First-principles data

Ge1 In2 Se1 (space group I-42d) was studied in HSE06, where its calculated bandgap energy equals 0.4 eV. Within r2SCAN, O5 Ti1 Tm2 (space group Pnma) is found to have a bulk modulus B of 159 GPa. Within r2SCAN, of the electrons alone, at long wavelengths, B4 O7 Pb1 (space group Pmn21) is found to have a refr. index of 1.923 and an optical anisotropy Δn of 0.008. Experiment gives it a refractive index of 1.915 (at 589 nm, lower of two listed indices). Within HSE06, Rb2VO3 (space group Cmce) is found to have a calculated direct gap Eg^dir of 2.76 eV and a calculated band gap in the presence of spin-orbit coupling of 2.75 eV. Within r2SCAN, C4 Nb5 Zr1 (space group C2/m) is found to have a formation enthalpy of -0.6 eV atom⁻¹. Within a fit to the RPA's screening (on r2SCAN's bands), wollastonite (CaSiO3) (space group P-1) is found to have a screening parameter μ of 1.41 Å⁻¹. Within r2SCAN, the (110) facet of Hf2 N2 Ni1 (space group I4/mmm) (remark: on (110), next to Hf) is found to have a dissociative adsorption barrier of gas-phase H2 (r2SCAN) of 0.021 eV, a DFT-r2SCAN reaction barrier for H2 dissociation from the adsorbed molecular precursor of 0.23 eV and a transition-state (TS) energy for H2 splitting at the r2SCAN level of 0.02 eV. Within r2SCAN+rVV10, LiLaSb (space group P-6m2) is found to have a rigidity modulus of 40 GPa and an E of 96 GPa. Within r2SCAN+U, Ba15 Cu8 Na1 O24 (space group C2) is found to have a rigidity modulus of 38 GPa and an E of 98 GPa. Within r2SCAN, Ca(N3)2 (space group Fddd) is found to have a density ρ of 2.24 g/cm³, an E_compound − E_competing phases of 86 meV/atom and a cohesion energy of 4.60 eV atom⁻¹. As measured, Ca(N3)2 (Fddd) has a density of 2.2 g/cm³. Within r2SCAN, the (10-10) facet of Bi2 Cl6 Cs3 F3 (space group P-3m1) is found to have a γ_surf of 0.1 J/m². The (10-1) facet of Ba2 Bi3 Ca2 (space group C2/m) was studied in r2SCAN+rVV10, where its γ_surf equals 0.5 J/m². Within r2SCAN+rVV10, Ca1 Cl3 Tl1 (space group Cmcm) is found to have a rigidity modulus of 12 GPa and an E of 32 GPa. CaMg2F6 (space group C2/m) was studied in r2SCAN, where its bulk modulus B equals 72 GPa. The (101) surface of CeNi2As2 (space group P4/nmm) was studied in r2SCAN, where its E_vac − EF equals 3.0 eV. Within r2SCAN+U, Fe3 Hg1 O32 P8 Zn8 (space group P-1) (remark: the magnetic order is undecided) is found to have a largest site-resolved magnetic moment of 3.56 Bohr magnetons, a magnetic polarization J of 0.22 T and a min(E_non-FM) − EFM of 0.0 meV per magnetic atom.